Negative charge carriers (e⁻) in BaLu₂O₄ (Fd-3m) was studied in r²SCAN with spin–orbit coupling, where its highest power factor over relaxation time (300 K) equals 2.6 ×10¹⁰ W/(m K² s), its highest power factor over relaxation time (600 K) equals 7.2 ×10¹⁰ W/(m K² s) and its highest power factor over relaxation time (900 K) equals 13 ×10¹⁰ W/(m K² s).